Computed values

triclinic ordered CuHgInTe0.5S2.5 in P1 | DFT-r2SCAN | frequency of the highest optical mode at Γ in the computed cell: 312.2 1/cm | excess enthalpy over a mechanical mixture of Cm CuHgInTe3 and Cm CuHgInS3: 16.32 meV/atom
cubic KRbNaInF6 in F-43m | DFT-r2SCAN | frequency of the highest optical mode at Γ in the computed cell: 524.5 1/cm
tetragonal Pd2Si in I4/mmm | MACE-MPA-0 (machine-learned potential) (remark: doubtful) | frequency of the highest optical mode at Γ in the computed cell: 347.3 1/cm
monoclinic Ga2SeS2 in Cm | DFT-r2SCAN | frequency of the highest optical mode at Γ in the computed cell: 421.5 1/cm | excess enthalpy over a mechanical mixture of Cm Ga2S3 and Cm Ga2Se3: 4.256 meV/atom
tetragonal Rh4Au in I4/m | PET-MAD-S 1.6 (machine-learned potential) | frequency of the highest optical mode at Γ in the computed cell: 207.8 1/cm
Zn7SeS5Te in Cm | DFT-HSE06 | frequency of the highest optical mode at Γ in the computed cell: 331.6 1/cm | excess enthalpy over a mechanical mixture of Imm2 Zn7Se6Te and Imm2 Zn7S6Te: 2.158 meV/atom
tetragonal ScN in P42/mnm | HISS | frequency of the highest optical mode at Γ in the computed cell: 704.8 1/cm
monoclinic CoCu3 in C2/m | DFT-r2SCAN (remark: doubtful) | frequency of the highest optical mode at Γ in the computed cell: 271.9 1/cm
monoclinic TaV3Ga4 in Cm | DFT-r2SCAN (remark: doubtful: the cells may differ in a second way, such as a distortion that only some of them made, so their differences needn't come from the stated change) | frequency of the highest optical mode at Γ in the computed cell: 298.3 1/cm
monoclinic ordered Al1.5In0.5S3 in Cm | DFT-r2SCAN | frequency of the highest optical mode at Γ in the computed cell: 520.5 1/cm | excess enthalpy over a mechanical mixture of I41md In2S3 and I41md Al2S3: -0.607 meV/atom
TiSnO4 in Cmmm | DFT-PBEsol | frequency of the highest optical mode at Γ in the computed cell: 761.1 1/cm
monoclinic Bi3SbTe6 in Pm | MACE-MPA-0+D3(BJ) (machine-learned potential) | frequency of the highest optical mode at Γ in the computed cell: 163.6 1/cm | excess enthalpy over a mechanical mixture of R-3m Sb2Te3 and R-3m Bi2Te3: 1.401 meV/atom
HfZrTaN3 in C2/c | PET-OMAD-S (machine-learned potential) | frequency of the highest optical mode at Γ in the computed cell: 572.7 1/cm
monoclinic ordered Hf0.5Ti0.5Se1.5S0.5 in C2 | r2SCAN+rVV10 | frequency of the highest optical mode at Γ in the computed cell: 325.2 1/cm | excess enthalpy over a mechanical mixture of C2/c HfTiS4 and C2/c HfTiSe4: 3.966 meV/atom
hexagonal CdTe | DFT-PBEsol | frequency of the highest optical mode at Γ in the computed cell: 153.4 1/cm
β-SrBr2 | DFT-r2SCAN | frequency of the highest optical mode at Γ in the computed cell: 115.5 1/cm